BaPt5 [P6/mmm] | LAK (remark: doubtful: the average over energy may be far from the value at the Fermi level itself, and can even change the other way) | density of states N(E) averaged over approximately E_F ± 0.4 eV 0.700 states/eV per atom